We ran r2SCAN+rVV10 on C6H4AgN5 (P-1) and found that its electron effective mass m* (in-plane) is 6.6 m_0, its conduction-band density-of-states effective mass is 7.4 m_0, its NC (300 K) is 5.1e+20 cm^-3, its CB1–CB2 separation is 0.07 eV, its mh* is 4.9 m_0 and its intralayer hole effective mass is 3.7 m_0.
We ran r2SCAN meta-GGA on Ni2PtS4 (nickel platinum sulfide) (Imma) and found that its spin polarization at EF is 98 %.
We ran r2SCAN meta-GGA on AsCuO4Tl2 (P21/c) and found that its average QTAIM atomic volume of Tl is 28.6 Å^3, its average QTAIM atomic volume of Cu is 13.9 Å^3, its average QTAIM atomic volume of As is 7.8 Å^3 and its average QTAIM atomic volume of O is 14.9 Å^3.
We ran r2SCAN meta-GGA on La4NiRh intermetallic (P21/m) and found that its N(EF) is 1.10 per eV per atom.
We ran r2SCAN meta-GGA on SrYRh4 intermetallic (F-43m) and found that its partial DOS of Sr 4d states at EF per eV and Sr atom is 0.15, its partial DOS of Y 4d states at EF per eV and Y atom is 0.22 and its partial DOS of Rh 4d states at EF per eV and Rh atom is 0.87.
We ran r2SCAN meta-GGA on NaCdZn2F7 (sodium cadmium zinc fluoride) (Imma) and found that its 4d orbital population per Cd atom (occupied states) is 10, its cadmium 4d band centre (filled states only, valence band top at zero) is -6.24 eV, its 3d orbital population per Zn atom (occupied states) is 10, its zinc 3d band centre (filled states only, valence band top at zero) is -3.19 eV, its 2p orbital population per F atom (occupied states) is 5.8 and its fluorine 2p band centre (filled states only, valence band top at zero) is -3.10 eV.
We ran r2SCAN + spin-orbit coupling on Ge2Na4S6Sn (C2) and found that its spin-orbit-induced spin splitting in the valence band is 8 meV and its conduction band spin-splitting energy is 34 meV.
When Au4InBi (F-43m) is calculated with r2SCAN meta-GGA, the 5d orbital population per Au atom (occupied states) is 9.7, the centroid of the occupied Au 5d PDOS (EF = 0) is -4.30 eV, the 5s orbital population per In atom (occupied states) is 1.6, the centroid of the occupied In 5s PDOS (EF = 0) is -4.62 eV, the 5p orbital population per In atom (occupied states) is 2.0 and the centroid of the occupied In 5p PDOS (EF = 0) is -3.64 eV.
When CaRhZnSi2 (calcium rhodium zinc silicide) (I-4m2) is calculated with r2SCAN meta-GGA, the hyperbolic bandwidth is 0.00 eV and the average imaginary part of the interband relative permittivity (800–2500 nm) is 30.
We ran r2SCAN+rVV10 on Ni2PtBi6 intermetallic (P-31m) and found that its N(EF) with SOC is 0.36 per eV per atom.
We ran r2SCAN meta-GGA on Zr2SnSb2 (zirconium tin antimonide) (P4/mbm) and found that its interband ε2 at 0.5 eV is 43, its interband ε2 at 0.75 eV is 32, its interband ε2 at 1 eV is 23, its interband ε2 at 1.25 eV is 25, its interband ε2 at 1.5 eV is 25 and its interband ε2 at 2 eV is 20.
We ran r2SCAN+rVV10 on C6H18SSi2 (C2/c) and found that its C11 is 16.1 GPa, its C12 is 5.1 GPa, its C13 is 6.0 GPa, its C22 is 15.6 GPa, its C23 is 1.5 GPa and its C33 is 11.2 GPa.
When CaRu4Ge6 (calcium ruthenium germanide) (I-42m) is calculated with r2SCAN meta-GGA, the mean net atomic charge of Ca from Bader analysis is 1.41 e, the mean net atomic charge of Ru from Bader analysis is -0.55 e and the mean net atomic charge of Ge from Bader analysis is 0.13 e.
We ran r2SCAN meta-GGA on Ta3Pt2N (tantalum platinum nitride) (P4132) and found that its theoretical band gap including spin-orbit coupling is 0.00 eV.
When Ca5La intermetallic (P4/mmm) is calculated with r2SCAN meta-GGA, the average QTAIM atomic volume of Ca is 36.4 Å^3 and the average QTAIM atomic volume of La is 73.0 Å^3.
We ran r2SCAN meta-GGA on Pd2Ga intermetallic (Pnma) and found that its L* is 82, its CIELAB a* is 1, its b* is 7 and its colour coordinate C* (CIELAB) is 7.